Simulation summary

Task: estimate the r2SCAN meta-GGA result for the (110) surface plane of Sr2TaN3 (#63).
Answer: adsorption energy of intact H2 (r²SCAN) -0.21 eV

Task: estimate the r2SCAN meta-GGA result for the (101) surface plane of Ni2As (#129) (without spin polarization).
Answer: WF 4.74 eV

Task: estimate the HSE06 hybrid DFT result for LiAlGeSe4 (I-4).
Answer: computed lowest direct bandgap 3.15 eV and computed energy gap including spin-orbit interaction 2.67 eV

Q: What does r2SCAN+rVV10 give for Rb2Ba3Ag18 (R-3m)?
A: The density ρ is 7.48 g/cm³, the signed distance to the hull of all other phases (positive above) is 39 meV atom⁻¹, the cohesive energy (E_coh) is 2.92 eV atom⁻¹ and the DOS(EF) is 0.39 per eV per atom.